DFT results

Compound  Case  Method  Remark  Result
amorphous HfO2 with a surface OH density of 6.7 nm⁻²  Cl atom (bonded to Hf, and to Hf of the surface) of intact adsorbed HfCl4, coverage 0.84 per nm²  HSE06 ΔSCF on r2SCAN+rVV10 geometries  not checked against measurements; one small patch, and a learned potential made the glass  core-level Cl 2p3/2 binding-energy shift (relative to Cl bonded to Hf in gaseous HfCl4) -2.92 eV
clean Ru(0001)  Cl atom (in Cl3Hf; bonded to Hf, and to Ru of the surface; one of 2 alike) of the adsorbed product of the step HfCl4 → HfCl3* + Cl*, coverage 0.99 per nm²  PBEsol ΔSCF on r2SCAN+rVV10 geometries  not checked against measurements; the product may have lower forms  core-level Cl 2p3/2 binding-energy shift (relative to Cl bonded to Hf in gaseous HfCl4, after adding the adsorbate-free surface's work function) -1.83 eV
bare NiSi(010), in the setting Pnma, whose b is the shortest axis  Cl atom (in Cl3Ti; bonded to Ti, and to Ni of the surface) of reacted TiCl4 (split into Cl3Ti (on Ni and Si) and Cl (on Si)), coverage 0.89 per nm²  RPBE ΔSCF on r2SCAN+rVV10 geometries  not checked against measurements; the thin slab distorts; the surface is metastable, as it has a lower form; other products may be lower  core-level Cl 2p3/2 binding-energy shift (relative to Cl bonded to Ti in gaseous TiCl4, after adding the adsorbate-free surface's work function) -2.90 eV
SiO2(101) (α-cristobalite, OSiMe3: 2.4 nm⁻², OH: 2.4 nm⁻²)  Cl atom (bonded to C of the surface; accepting an H bond from O) of reacted ClF3 (split into CH3Cl (with CH3 from the slab, with no bond to the surface), CH3F (with CH3 from the slab, with no bond to the surface) and 2 × F (on Si)), coverage 0.61 per nm²  PBEsol ΔSCF on r2SCAN+rVV10 geometries  not checked against measurements; one of several forms of this termination; other products may be lower  core-level Cl 2p3/2 binding-energy shift (relative to Cl bonded to 3 F in gaseous ClF3) -7.70 eV
bare Mo(110)  Cl atom (in Cl4Mo; bonded to Mo, and to 3 Mo of the surface; one of 2 alike) of the adsorbed product of the step MoCl5 → MoCl4* + Cl*, coverage 0.89 per nm²  PBEsol ΔSCF on r2SCAN+rVV10 geometries  not checked against measurements; the product may have lower forms  core-level Cl 2p3/2 binding-energy shift (relative to Cl bonded to H in gaseous HCl, after adding the adsorbate-free surface's work function) -3.14 eV
NH2- and H-passivated Si(100)-2×1 (one of each per dimer, NH2 lining one side of the row and H the other)  Cl atom (in ClMoO2; bonded to Mo) of the adsorbed product of the step N-H* + MoO2Cl2 → N-MoO2Cl* + HCl, coverage 0.85 per nm²  HSE06 ΔSCF on r2SCAN+rVV10 geometries  not checked against measurements; the product may have lower forms; less sure, as electrons probably drifted into a level that the hole pulls down  core-level Cl 2p3/2 binding-energy shift (relative to Cl bonded to Mo in gaseous MoO2Cl2) -2.84 eV
bare Ir(111)  Cl atom (bonded to B) of intact adsorbed BCl3, coverage 0.98 per nm²  PBEsol ΔSCF on r2SCAN+rVV10 geometries  not checked against measurements; at best metastable, as a reacted form is lower  core-level Cl 2p3/2 binding-energy shift (relative to Cl bonded to B in gaseous BCl3, after adding the adsorbate-free surface's work function) -2.70 eV
hydroxylated MgO(111) (13.1 bridging OH/nm²)  Cl atom (in ClMoO2; bonded to Mo; accepting an H bond from O) of the adsorbed product of the step O-H* + MoO2Cl2 → O-MoO2Cl* + HCl, coverage 1.09 per nm²  PBEsol ΔSCF on r2SCAN+rVV10 geometries  not checked against measurements; the product may have lower forms  core-level Cl 2p3/2 binding-energy shift (relative to Cl bonded to Mo in gaseous MoO2Cl2) -5.11 eV
bare CoSi2(111), ending in a Si-Co-Si trilayer  Cl atom (in CH3Cl2Si; bonded to Si) of reacted SiMeCl3 (split into CH3Cl2Si (on Co and Si) and Cl (on Co and Si)), coverage 0.91 per nm²  RPBE ΔSCF on r2SCAN+rVV10 geometries  not checked against measurements; other products may be lower  core-level Cl 2p3/2 binding-energy shift (relative to Cl bonded to Si in gaseous SiMeCl3, after adding the adsorbate-free surface's work function) -2.30 eV
hydroxylated α-Al2O3(0001) surface with 15.3 bridging OH groups per nm²  Cl atom (in Cl2P; bonded to P; accepting an H bond from O; one of 2 alike) of reacted PCl3 (split into Cl2P (on O) and HCl (with H from the slab, with no bond to the surface)), coverage 0.73 per nm²  HSE06 ΔSCF on r2SCAN+rVV10 geometries  not checked against measurements; other products may be lower  core-level Cl 2p3/2 binding-energy shift (relative to Cl bonded to P in gaseous PCl3) -2.84 eV
bare β-Si3N4(0001)  Cl atom (bonded to Si of the surface) of reacted AlMe2Cl (split into Al (on N), 2 × CH3 (on Si) and Cl (on Si)), coverage 0.67 per nm²  HSE06 ΔSCF on r2SCAN+rVV10 geometries  not checked against measurements; the surface is metastable, as it has a lower form; other products may be lower  core-level Cl 2p3/2 binding-energy shift (relative to Cl bonded to Al in gaseous AlMe2Cl) -0.28 eV
bare non-crystalline InGaZnO4  Cl atom (bonded to Ta, and to Zn of the surface) of intact adsorbed TaCl5, coverage 0.86 per nm²  HSE06 ΔSCF on r2SCAN+rVV10 geometries  not checked against measurements; one small patch, and a learned potential made the glass; partly dissociated, with a bond stretched by over 18%; a bond of the surface opens  core-level Cl 2p3/2 binding-energy shift (relative to Cl bonded to Ta in gaseous TaCl5, 2.27 Å from its heavy neighbour) -1.20 eV
clean Al(111)  Cl atom (in Cl2MoO2; bonded to Mo, and to Al of the surface) of reacted MoO2Cl2 (split into ClMo (on Al), 2 × O (on Al) and Cl (on Al)), coverage 0.91 per nm²  PBEsol ΔSCF on r2SCAN+rVV10 geometries  not checked against measurements; other products may be lower  core-level Cl 2p3/2 binding-energy shift (relative to Cl bonded to Mo in gaseous MoO2Cl2, after adding the adsorbate-free surface's work function) -3.59 eV
clean Rh(111)  Cl atom (bonded to 3 Rh of the surface; one of 2 alike) of reacted SOCl2 (split into OS (on Rh) and 2 × Cl (on Rh)), coverage 1.01 per nm²  r2SCAN ΔSCF on r2SCAN+rVV10 geometries  not checked against measurements; other products may be lower  core-level Cl 2p3/2 binding-energy shift (relative to Cl bonded to S in gaseous SOCl2, after adding the adsorbate-free surface's work function) -2.74 eV; initial-state part of the Cl 2p3/2 shift (relative to Cl bonded to S in gaseous SOCl2, after adding the adsorbate-free surface's work function) 0.38 eV; final-state (screening) part of the Cl 2p3/2 shift (relative to Cl bonded to S in gaseous SOCl2, after adding the adsorbate-free surface's work function) -3.12 eV
bare RuAl (110) substrate  Cl atom (bonded to Sn) of intact adsorbed SnCl4, coverage 1.00 per nm²  r2SCAN ΔSCF on r2SCAN+rVV10 geometries  not checked against measurements; partly dissociated, with a bond stretched by over 18%; at best metastable, as a reacted form is lower; a charge-transfer final state, so the main line may lie higher  core-level Cl 2p3/2 binding-energy shift (relative to Cl bonded to Sn in gaseous SnCl4, after adding the adsorbate-free surface's work function) -3.52 eV; final-state (screening) part of the Cl 2p3/2 shift (relative to Cl bonded to Sn in gaseous SnCl4, after adding the adsorbate-free surface's work function) -2.21 eV
bare AlN(10-10)  Cl atom (bonded to Hf, and to Al of the surface; one of 4 alike) of intact adsorbed HfCl4, coverage 1.08 per nm²  PBEsol ΔSCF on r2SCAN+rVV10 geometries  not checked against measurements  core-level Cl 2p3/2 binding-energy shift (relative to Cl bonded to Hf in gaseous HfCl4) -1.67 eV
bare NiAl (110) substrate  Cl atom (in Cl3MoO; bonded to Mo, and to Al of the surface; Cl-Mo 2.52 Å, Cl-surface Al 2.44 Å) of reacted MoOCl4 (split into Cl3MoO (on Al and Ni) and Cl (on Al and Ni)), coverage 1.08 per nm²  PBEsol ΔSCF on r2SCAN+rVV10 geometries  not checked against measurements; other products may be lower  core-level Cl 2p3/2 binding-energy shift (relative to Cl bonded to Mo in gaseous MoOCl4, after adding the adsorbate-free surface's work function) -2.40 eV
clean Cu(111)  Cl atom (in C2H6ClSi; bonded to Si, and to Cu of the surface) of reacted SiMe2Cl2 (split into C2H6ClSi (on Cu) and Cl (on Cu)), coverage 1.14 per nm²  PBEsol ΔSCF on r2SCAN+rVV10 geometries  not checked against measurements; other products may be lower  core-level Cl 2p3/2 binding-energy shift (relative to Cl bonded to Si in gaseous SiMe2Cl2, after adding the adsorbate-free surface's work function) -2.03 eV